First-principles data

- MgO8Cl2 (P21/c), N substituting for O (site 4 of 4), 1 in 32: r2SCAN meta-GGA total spin magnetic moment of the cell 1 Bohr magnetons, maximum site-projected spin moment 0.516 Bohr magnetons
- SrCa2Te3 (P-3m1), phosphorus-for-tellurium substitution (next to 6 Ca), 16.7% P: mBEEF total spin magnetic moment of the cell 1 Bohr magnetons
- InGaAl4Sb6 (P1), neutral Sb vacancy (site 5 of 6), 24-atom cell: GGA-PBEsol (remark: doubtful) total spin magnetic moment of the cell 0.001 Bohr magnetons, maximum site-projected spin moment 0.000 Bohr magnetons
- BiFeO3 (R-3), Sb substituting for Bi, 1 in 8: vdW-DF-cx total spin magnetic moment of the cell 0.000 Bohr magnetons, maximum site-projected spin moment 3.758 Bohr magnetons
- NaCuZr2F11 (P-1), neutral sodium-on-zirconium antisite, 30-atom cell: GGA-PBEsol total spin magnetic moment of the cell 1 Bohr magnetons, maximum site-projected spin moment 0.471 Bohr magnetons
- Sc3Ga2Al3N8 (P3m1), Zn substituting for Ga (site 2 of 2), 1 in 6: GGA-PBEsol (remark: doubtful: the cell isn't fully relaxed) total spin magnetic moment of the cell 0.716 Bohr magnetons, maximum site-projected spin moment 0.106 Bohr magnetons
- Ti4MnIr (P4/mmm), silver-for-iridium substitution, 1 in 4: r2SCAN meta-GGA (remark: doubtful) total spin magnetic moment of the cell 4.982 Bohr magnetons
- Cd3Zn4O7 (R3m), neutral vacancy on the cadmium sublattice (site 2 of 3), 42-atom cell: r2SCAN meta-GGA (remark: doubtful) total spin magnetic moment of the cell 1.992 Bohr magnetons
- ZnN2F2 (C2/m), carbon-for-nitrogen substitution, 1 in 14: MS-B86bl total spin magnetic moment of the cell 1 Bohr magnetons, maximum site-projected spin moment 0.349 Bohr magnetons
- ZnO2 (Pa-3), In substituting for Zn, 1 in 16: PBEsol+SOC total spin magnetic moment of the cell 1 Bohr magnetons, maximum site-projected spin moment 0.395 Bohr magnetons, maximum absolute m_orb over all atomic sites 0.000 Bohr magnetons
- zinc gallium oxide spinel, tungsten-for-zinc substitution, 1 in 4: BEEF-vdW (remark: doubtful: the moment doesn't fit the electron count, so bands are partly filled on this k-mesh) total spin magnetic moment of the cell 3.208 Bohr magnetons, maximum site-projected spin moment 2.302 Bohr magnetons
- YAgW2O8 (C2/m), neutral silver-on-tungsten antisite (4-fold site), 24-atom cell: WC total spin magnetic moment of the cell 1 Bohr magnetons, maximum site-projected spin moment 0.220 Bohr magnetons
- Cs2NaTlF6 (Fm-3m), neutral Na vacancy, 40-atom cell: r²SCAN+D3(BJ)-ATM total spin magnetic moment of the cell 1 Bohr magnetons, maximum site-projected spin moment 0.101 Bohr magnetons
- AgSe2O5 (P-1), neutral vacancy on the oxygen sublattice (site 5 of 5), 32-atom cell: HSE06+D3(BJ) total spin magnetic moment of the cell 0.000 Bohr magnetons, maximum site-projected spin moment 0.460 Bohr magnetons
- lutetium disilicate (C2/m), silver-for-silicon substitution, 1 in 6: optB88-vdW total spin magnetic moment of the cell 1 Bohr magnetons, maximum site-projected spin moment 0.586 Bohr magnetons
- Na2ZrGe2O7 (P-1), nitrogen-for-oxygen substitution (site 4 of 7), 1 in 14: r2SCAN meta-GGA total spin magnetic moment of the cell 1 Bohr magnetons, maximum site-projected spin moment 0.656 Bohr magnetons
- InSiTe3 (P-31m), Mo substituting for Te, 1 in 18: r²SCAN+rVV10 (remark: doubtful: the moment doesn't fit the electron count, so bands are partly filled on this k-mesh) total spin magnetic moment of the cell 2.25 Bohr magnetons, maximum site-projected spin moment 1.694 Bohr magnetons
- KHBrI (Pm), neutral potassium self-interstitial, 48-atom cell: DSH (remark: doubtful) total spin magnetic moment of the cell 1 Bohr magnetons
- NaMnSi2O6 (C2/c), tin-for-manganese substitution, 1 in 4: optPBE-vdW total spin magnetic moment of the cell 13 Bohr magnetons, maximum site-projected spin moment 4.397 Bohr magnetons
- EuB3O6 (C2/c), neutral vacancy on the oxygen sublattice (site 2 of 3), 40-atom cell: HSE03 total spin magnetic moment of the cell 26 Bohr magnetons, maximum site-projected spin moment 6.518 Bohr magnetons
- ZnS (P3m1), Zr substituting for Zn (site 1 of 8), 1 in 24: vdW-DF2 (remark: doubtful: the moment doesn't fit the electron count, so bands are partly filled on this k-mesh) total spin magnetic moment of the cell 1.875 Bohr magnetons, maximum site-projected spin moment 1.044 Bohr magnetons
- ScAl2B3N6 (Cm), neutral vacancy on the boron sublattice (site 2 of 3), 36-atom cell: r²SCAN+D3(BJ)-ATM total spin magnetic moment of the cell 1 Bohr magnetons, maximum site-projected spin moment 0.416 Bohr magnetons
- MoSSe (Pnnm), bromine-for-selenium substitution, 1 in 8: rVV10 (remark: doubtful) total spin magnetic moment of the cell 0.154 Bohr magnetons, maximum site-projected spin moment 0.033 Bohr magnetons
- Rb2SrCaAs2 (P-4m2), neutral vacancy on the calcium sublattice, 24-atom cell: DFT-LDA (remark: doubtful: the moment doesn't fit the electron count, so bands are partly filled on this k-mesh) total spin magnetic moment of the cell 1.852 Bohr magnetons, maximum site-projected spin moment 0.153 Bohr magnetons
- In3GaSeS3 (Pm), neutral vacancy on the indium sublattice (next to 1 In, 2 S and 1 Se), 32-atom cell: r²SCAN+D3(BJ)-ATM (remark: doubtful: it relaxed to a cell whose proportions differ from the given one's by over 8%) total spin magnetic moment of the cell 1 Bohr magnetons, maximum site-projected spin moment 0.489 Bohr magnetons
- anatase titania, lanthanum-for-titanium substitution, 1 in 10: vdW-DF2 (remark: doubtful: it relaxed to a cell whose proportions differ from the given one's by over 8%) total spin magnetic moment of the cell 0.777 Bohr magnetons, maximum site-projected spin moment 0.143 Bohr magnetons
- calcium metavanadate (C2/m), chromium-for-vanadium substitution, 16.7% Cr: r2SCAN meta-GGA total spin magnetic moment of the cell 1 Bohr magnetons, maximum site-projected spin moment 0.823 Bohr magnetons
- Rb3NaRu2O8 (P-3m1), neutral Na interstitial, 28-atom cell: r²SCAN+rVV10 total spin magnetic moment of the cell 7 Bohr magnetons, maximum site-projected spin moment 0.904 Bohr magnetons
- In3Ga2AlN6 (R3), cadmium-for-gallium substitution (site 1 of 2), 1 in 4: r2SCAN meta-GGA (remark: doubtful: the moment doesn't fit the electron count, so bands are partly filled on this k-mesh) total spin magnetic moment of the cell 0.747 Bohr magnetons, maximum site-projected spin moment 0.126 Bohr magnetons
- cubic lanthanum(III) oxide, cadmium-for-lanthanum substitution (site 1 of 2), 1 in 16: GGA-PBEsol total spin magnetic moment of the cell 1 Bohr magnetons, maximum site-projected spin moment 0.117 Bohr magnetons
- GaAlBAs3 (Cm), tin-for-arsenic substitution (site 1 of 3), 1 in 18: HSE06 hybrid DFT (remark: doubtful: a missing or small moment may come from starting with too little spin, or none) total spin magnetic moment of the cell 0.000 Bohr magnetons, maximum site-projected spin moment 0.000 Bohr magnetons
- GdCu4In (F-43m), neutral vacancy on the gadolinium sublattice, 24-atom cell: BEEF-vdW (remark: doubtful) total spin magnetic moment of the cell 21.55 Bohr magnetons, maximum site-projected spin moment 6.785 Bohr magnetons